interstitial oxygen near the Si2N2O/Si(001) heterointerface, depth 1.8 Å in Si (interface 2), bonded to 2 Si in charge state 0 and to 2 Si in charge state -2; DFT-HSE06 (remark: one site in one model; this method missed its lab check); a_iso (29Si, atom with the most spin, q = -1) -126.7 MHz
β-Si3N4(0001) surface with 6.0 NH2 and 6.0 NH groups per nm², N atom (in H5N2Si; bonded to 2 H and N) of the adsorbed product of the step N-SiH2Cl* + N2H4 → N-SiH2(NHNH2)* + HCl (earlier: SiH2Cl2 binds at N-H and loses Cl as HCl), surface coverage 0.67 nm⁻²; r²SCAN on r²SCAN+rVV10 geometries (remark: the product may have lower forms); Bader atomic charge q(N) in the electronic ground state -0.81 e; final-state Bader charge of N, including the core-hole charge -0.90 e; gain in QTAIM electron population of the adsorbate due to the core hole (exaggerates the charge transfer) 0.11
gaseous Si(nBu)F2, name: butyldifluorosilicon; binary-encounter-Bethe (BEB) theory on G0W0 levels//ωB97X-D3(BJ) (remark: not checked against measurements); σ_ion (total, electron impact, 10 eV) 0.106 Å²; σ_ion (total, electron impact, 12 eV) 0.295 Å²; σ_ion (total, electron impact, 15 eV) 1.45 Å²; σ_ion (total, electron impact, 20 eV) 4.69 Å²; σ_ion (total, electron impact, 30 eV) 10.0 Å²; σ_ion (total, electron impact, 50 eV) 14.7 Å²
H2O2-induced oxidation in water of the Ge–Si linkage in a GeH2(SiH3)–SiH3 cluster representing SiGe, 2 extra explicit H2O, [etchant] = 1 M, multistep oxidation pathway; r²SCAN-D4/SMD//B3LYP-D4 (remark: this method missed its lab check; the change with temperature is unreliable; ωB97M-V's barriers for Ge and SiGe are far above those from measured etch rates); per-bond log10 TST rate (rate in s⁻¹) for 1 M etchant at T = 80 °C -4.2
hydroxylated monoclinic HfO2(-111), with 2.3 terminal OH and 2.3 bridging OH per nm², then modified (OH replaced by F: 3.1 per nm²), recoil ejection of HfF from the surface, kick along the outward normal to the group HfF as a whole with ligands that it shared with its neighbours, which has 6 Hf-O and 1 F-Hf bonds to the surface and whose Hf lies 2.01 Å below the highest atom, 1.31 nm² cell at 0 K, one trajectory after a recoil of 20.18 eV, the departing fragment being the kicked atoms with any ligands that hung on them, less any that have broken away; r²SCAN molecular dynamics (remark: may be off, as the trajectory didn't conserve energy well); kinetic energy associated with the fragment's normal velocity at 11.8 fs 17.83 eV; kinetic energy associated with the fragment's normal velocity at 25.3 fs 13.66 eV; kinetic energy associated with the fragment's normal velocity at 38.8 fs 10.49 eV; kinetic energy associated with the fragment's normal velocity at 56.8 fs 7.71 eV; kinetic energy associated with the fragment's normal velocity at 75.95 fs 5.14 eV; kinetic energy associated with the fragment's normal velocity at 101.45 fs 3.01 eV
the reaction CH3CH2OH* → CH2CH2OH* + H* on Ru(0001) precovered with 9.8 O per nm², 1.02 nm² cell; rev-vdW-DF2 (remark: not checked against measurements); reaction energy relative to isolated adsorbed species, without coadsorbate interactions 0.64 eV
otherwise clean 2×2-reconstructed GaAs(111)A, reaction H2(g) + CH3* → H* + CH4(g) (exchange with a surface group; the molecule's H atom bonds to the surface group's C atom, and the rest of the molecule stays on the surface) at a surface Ga atom, As-H at a neighbouring site, 1.66 nm² periodic surface cell; RPBE//r²SCAN+rVV10 (remark: not checked against measurements); adsorption energy before reaction (negative if bound) 0.04 eV; ΔE_rxn from the separated reactants to the separated products -0.46 eV; E(adsorbed products) − E(separated reactants), before desorption -0.39 eV; desorption energy of the gaseous product -0.08 eV
H out-diffusion at the Al-terminated θ-CuAl2(001) surface, H_sub → H_ads at 1.4 atoms nm⁻², minimum-energy sites, subsurface site taken within the first 2.15 Å; r²SCAN+rVV10 on rescaled rev-vdW-DF2 geometries (remark: not checked against measurements); ZPE-uncorrected overall barrier 0.43 eV
reaction Ir(EtCp)(cod)* + O* → Ir(cyclo[CCH2CH2CHCHCH2CH2CH])(EtCp)* + OH* on Ir(211) precovered with 7.7 O per nm², 1.82 nm² cell, cod: 1,5-cyclooctadiene; rev-vdW-DF2 (remark: this method missed its lab check on clean surfaces' barriers; the clean surface was searched harder than the layer; it binds differently on the clean surface; the clean surface's cell may differ in width); transition-state energy relative to that on the clean surface, both referenced to the gas phase 3.76 eV
rutile GeO2 (P42/mnm) with F on 2.08% of the O sites (1.5×10²¹ cm⁻³), periodic array of neutral dopants, at the undoped r2SCAN lattice, no spin-orbit coupling; HSE06 on r²SCAN geometries (remark: this method missed its lab check); E_F relative to the VB edge 4.846 eV; increase in the optical absorption threshold energy 1.366 eV; electron conductivity effective mass 0.462 m₀; unscreened Drude plasma energy 2.11 eV
clean GaAs(111)B-2×2, neutral S atom on As's site, 1.66 nm² cell; RPBE//r²SCAN+rVV10 (remark: r2SCAN+rVV10 missed its lab check); threefold-site surface segregation energy relative to the fifth atomic layer (negative if favorable) -0.47 eV
interstitial hydrogen in amorphous tin zinc oxide (Sn:Zn = 1:2), q = -1, H attached to an O that binds Zn at 2.07 Å, Zn at 2.11 Å and Sn at 2.25 Å, with the second-nearest O 2.26 Å from H; DFT-r2SCAN (remark: a learned potential made the glass; this method's wavenumbers just missed their lab check); harmonic O–H stretch wavenumber 3688 1/cm; O–H bond length 0.969 Å; Q_B(H) 0.57 e
amorphous gallium zinc oxide with an atomic Ga:Zn ratio of 1:1, O atom (bonded to 1 Ga and 3 Zn; 3.34 Å from the defect) at an O vacancy holding one H (charge -1; as H on metal; the missing O was bonded to 2 Ga and 1 Zn; nearest metals Zn at 1.7 Å, Ga at 1.9 Å, Zn at 2.5 Å, Zn at 3.0 Å and Ga at 3.1 Å); LAK on r²SCAN geometries (remark: such values missed their lab check; a learned potential made the glass; metals trap two of the electrons; includes a lasting rearrangement of the glass; the sign means little, as η is near 1); ¹⁷O quadrupole coupling constant (C_Q) 0.77 MHz
hydroxylated rutile SnO2 (110) surface with terminal and bridging OH densities of 4.7 and 4.7 nm⁻² respectively, reaction O-GaCl2* + H2O → O-GaCl(OH)* + HCl (co-reactant's ligand exchange; following O-H* + GaCl3 → O-GaCl2* + HCl; the grafted Ga is bonded to one O and one OH of the surface), lateral cell area of 1.29 nm²; transition-state theory on RPBE//r²SCAN+rVV10 (remark: r2SCAN+rVV10 missed its lab check on barriers; sensitive to the slab's thickness); log10 k_ads→TS (k in s⁻¹) at 300 °C 5.5; log10 k_ads→TS (k in s⁻¹) at 400 °C 6.6
a (110) superlattice of perovskite SrTiO3 and SrZrO3, 2 and 2 cation planes in turn, stress-free; DFT (LDA) (remark: not checked against measurements); formation energy relative to 0.5 perovskite SrTiO3 + 0.5 perovskite SrZrO3 92.0 meV per formula unit
NbBr5/Si-terminated NbSi2(10-12) with an I precoverage of 5.2 nm⁻², lateral cell area: 1.53 nm²; optB88-vdW//rev-vdW-DF2 (remark: a rough estimate, and no saddle; the path's top lies elsewhere); molecular penetration barrier of the covering layer, gas-phase reference 0.13 eV
SiH2ClCH3 + Al(CH3)3 → SiH2(CH3)2 + Al(CH3)2Cl (gas-phase ligand exchange); ωB97X-D3(BJ); activation entropy ΔS‡ at 298 K and 1 bar for the singlet pathway from isolated reactants -190.1 J/(mol K); ZPE contribution to ΔH‡ relative to the separated reactants on the singlet surface 8.9 kJ/mol
bare (10-10) surface of wurtzite ZnO, band of the symmetric Mo-O stretch of O bonded to Mo and three Zn (mixed with the Zn-O stretch of O bonded to Mo and three Zn; one mode per cell) at the reacting site after the step MoO2Cl2 → MoO2Cl* + Cl*, A_cell = 1.3 nm²; rev-vdW-DF2 (remark: the product may have lower forms); average length of the stretching bonds 1.986 Å
reaction of SiBr2Cl2 with HCl to form SiBrCl3 and HBr in the gas phase; ωB97X-D3(BJ); activation entropy ΔS‡ at 298 K and 1 bar for the singlet pathway from isolated reactants -139.8 J/(mol K); ZPE contribution to ΔH‡ relative to the separated reactants on the singlet surface -1.2 kJ/mol
bixbyite In2O3 [Ia-3], Mg on In's site, on the In site with 6 O neighbours at a mean 2.19 Å, net spin 1 μB at charge 0 and 0 μB at charge -1, in a metastable form at charge -1; HISS (remark: the same atoms are lower as another defect; such values missed their lab check); 0 K emission peak width (FWHM) for capture of a CBM electron by the 0 charge state 0.56 eV
non-crystalline GeSe2, one CO2 molecule, site of lowest insertion energy in one supercell, nearest atom of the unperturbed glass 2.96 Å from its center, tightest contact O–Se 3.05 Å; rev-vdW-DF2 on r²SCAN+rVV10 geometries (remark: not checked against measurements; a learned potential made the glass); insertion energy (from the gas phase, negative when bound) -0.18 eV
SiF4 on defective single-layer MoS2 (unsupported), with 1 in 16 S sites of the top S layer vacant, 0.72 intact molecules per nm²; HSE06-D3//r²SCAN+rVV10 (remark: not checked against measurements); E_slab+ads − E_slab − E_ads,free -0.34 eV
gaseous TiOBr, name: bromooxotitanium; binary-encounter-Bethe (BEB) theory on G0W0 levels//ωB97X-D3(BJ) (remark: not checked against measurements); σ_ion (total, electron impact, 10 eV) 0.0586 Å²; σ_ion (total, electron impact, 12 eV) 0.693 Å²; σ_ion (total, electron impact, 15 eV) 2.45 Å²; σ_ion (total, electron impact, 20 eV) 4.79 Å²; σ_ion (total, electron impact, 30 eV) 7.59 Å²; σ_ion (total, electron impact, 50 eV) 9.64 Å²
the gas-phase dissociative electron attachment e⁻ + Ru(PF3)5 → Ru(PF3)4 + PF3⁻; r²SCAN-D4//ωB97X-D3(BJ) (remark: not checked against measurements); thermodynamic threshold energy at 0 K 2.08 eV